Computed values

Crystal & Space group & Case & Functional & Result \\
\hline
Ta5Al3 & Fmmm & Hf substituting for Ta (14-fold site), 1 in 20 & DFT (r2SCAN) & lattice constant a 9.628 Å; lattice constant b 9.639 Å; lattice constant c 11.78 Å; mean distance from the doped site to its 14 nearest neighbours 3.007 Å; change in volume per atom 0.731 % \\
MnAl$_{2}$Ge & - & thin film exposing the (001) face, film thickness ~8 Å, plane indexed on the ordered lattice & DFT (PBEsol) & lattice constant a 3.817 Å; lattice constant b 7.642 Å; mean distance to the nearest neighbour 2.455 Å; height between the outermost atoms 6.415 Å \\